Calculated properties

| compound | symmetry | theory | remark | energy of formation [eV per atom] |
|---|---|---|---|---|
| GeIr$_{6}$Sn | #125 | PBEsol | - | -0.01 |
| Ti2VRuN4 | P-6m2 | LDA | doubtful: it includes the strain energy of another functional's geometry | -1.22 |
| SiTi$_{3}$ | #223 | RPA@r2SCAN | doubtful: it includes the strain energy of another functional's geometry | -0.37 |
| RbSbSr | #194 | LDA | - | -0.91 |
| La$_{3}$Ru$_{2}$Zn$_{4}$ | #12 | HSE06 | - | -0.32 |
| AlPd$_{6}$Sb | #38 | PET-OMAD-S (machine-learned potential) | - | -0.55 |
| AgBaIn$_{6}$ | #123 | PBEsol | - | -0.27 |
| CoTa$_{4}$W$_{5}$ | #123 | PET-OMat-S (machine-learned potential) | - | 0.01 |